crystal  symmetry  case  method  remark  result
beta-Ga2O3  C2/m  interstitial N, net spin 1 μB at charge +4 and 0 μB at charge +3  HSE06 hybrid DFT  the same atoms are lower as another defect; the host also self-traps holes; from an extrapolated curve; such barriers missed their lab check, and real ones can be far lower  Marcus capture barrier (hole capture at charge +3) 0.27 eV
4H-silicon carbide  -  Ni$_{\mathrm{Si}}$ center, hexagonal Si site, spin moment 1 μB in charge state +1 and 2 μB in charge state 0  HISS  such barriers missed their lab check, and real ones can be far lower  Marcus capture barrier (hole capture at charge 0) 0.02 eV
diamond-cubic Ge  Fd-3m  vacancy of Ge, net spin 2 μB at charge -2 and 1 μB at charge -3  HSE06 hybrid DFT  the spin is unsure; such barriers missed their lab check, and real ones can be far lower  Marcus capture barrier (electron capture at charge -2) 0.10 eV; Marcus capture barrier (hole capture at charge -3) 1.26 eV
hexagonal gallium(III) nitride  -  Ni$_{\mathrm{Ga}}$ center, net magnetization 3 μB (q = 0), 2 μB (q = -1)  HSE06 hybrid DFT  such barriers missed their lab check, and real ones can be far lower  Marcus capture barrier (electron capture at charge 0) 0.47 eV; classical capture barrier from the configuration-coordinate curves (hole capture at charge -1) 0.66 eV; Marcus capture barrier (hole capture at charge -1) 0.57 eV